compound  symmetry  functional  result
Co3Pt  I4/mmm  r2SCAN  Im ε_inter at ħω = 0.5 eV 82; Im ε_inter at ħω = 0.75 eV 58; Im ε_inter at ħω = 1 eV 39; Im ε_inter at ħω = 1.25 eV 33; Im ε_inter at ħω = 1.5 eV 26; Im ε_inter at ħω = 2 eV 24
Hf3WAl8  R3m  r2SCAN  Im ε_inter at ħω = 3 eV 19; Im ε_inter at ħω = 5 eV 11
YSc2Au4In  R-3m  r2SCAN  Im ε_inter at ħω = 3 eV 11; Im ε_inter at ħω = 5 eV 7.3
CaLa2YRu  P4/mmm  r2SCAN  Im ε_inter at ħω = 0.5 eV 69; Im ε_inter at ħω = 0.75 eV 43; Im ε_inter at ħω = 1 eV 28; Im ε_inter at ħω = 1.25 eV 26; Im ε_inter at ħω = 1.5 eV 21; Im ε_inter at ħω = 2 eV 14
Ca2Mg3Ga4  Cmce  r2SCAN  Im ε_inter at ħω = 3 eV 11; Im ε_inter at ħω = 5 eV 3.9
ZrPd14Ag  P4/mmm  r2SCAN  Im ε_inter at ħω = 0.5 eV 98; Im ε_inter at ħω = 0.75 eV 67; Im ε_inter at ħω = 1 eV 50; Im ε_inter at ħω = 1.25 eV 39; Im ε_inter at ħω = 1.5 eV 32; Im ε_inter at ħω = 2 eV 19
Pu2RuAg  P4/mmm  r2SCAN  Im ε_inter at ħω = 3 eV 16; Im ε_inter at ħω = 5 eV 7.8
MgAg8Ga2  C2/m  r2SCAN  Im ε_inter at ħω = 3 eV 6.1; Im ε_inter at ħω = 5 eV 3.3
Sr3Rh3Cu8  Immm  r2SCAN  Im ε_inter at ħω = 3 eV 9.6; Im ε_inter at ħω = 5 eV 4.1
Ba2SrMg  P4/mmm  r2SCAN  Im ε_inter at ħω = 3 eV 4.8; Im ε_inter at ħω = 5 eV 1.7
Mg5Rh4Ga2  P-1  r2SCAN  Im ε_inter at ħω = 3 eV 10; Im ε_inter at ħω = 5 eV 6.7
CaPd5In2  Immm  r2SCAN  Im ε_inter at ħω = 0.5 eV 81; Im ε_inter at ħω = 0.75 eV 42; Im ε_inter at ħω = 1 eV 25; Im ε_inter at ħω = 1.25 eV 23; Im ε_inter at ħω = 1.5 eV 25; Im ε_inter at ħω = 2 eV 19
ZrAl3  Pmmn  r2SCAN  Im ε_inter at ħω = 3 eV 23; Im ε_inter at ħω = 5 eV 12
Ta4Ru  I4/m  r2SCAN  Im ε_inter at ħω = 0.5 eV 100; Im ε_inter at ħω = 0.75 eV 63; Im ε_inter at ħω = 1 eV 47; Im ε_inter at ħω = 1.25 eV 37; Im ε_inter at ħω = 1.5 eV 31; Im ε_inter at ħω = 2 eV 24
NiRuSi2  P21  r2SCAN  Im ε_inter at ħω = 3 eV 16; Im ε_inter at ħω = 5 eV 13
MnNi9Zn2  P4/mmm  r2SCAN  Im ε_inter at ħω = 0.5 eV 49; Im ε_inter at ħω = 0.75 eV 55; Im ε_inter at ħω = 1 eV 47; Im ε_inter at ħω = 1.25 eV 31; Im ε_inter at ħω = 1.5 eV 25; Im ε_inter at ħω = 2 eV 20